DFT results

Task: estimate the DFT (r2SCAN) result for In2Mo3N6 (P63/mcm).
Answer: net magnetic moment μ 0.00 μ_B/atom

Q: What does r2SCAN+rVV10 give for TlFeTe2 (I-4m2)?
A: The net magnetic moment μ is 0.00 μ_B/atom.